First-principles data

We ran r2SCAN on orthorhombic NiRh5Zn6 in Immm, no. 71 and found that its average atomic basin volume of nickel from Bader analysis is 12.3 Å³, its average atomic basin volume of rhodium from Bader analysis is 16.2 Å³ and its average atomic basin volume of zinc from Bader analysis is 10.6 Å³.
When monoclinic H3LiZn in P2_1/m, no. 11 is calculated with r2SCAN+rVV10, the density-of-states mass md* for holes is 2.3 mₑ, the effective DOS Nv (T = 300 K) is 8.8e+19 cm^-3 and the VB1–VB2 splitting is 0.00 eV.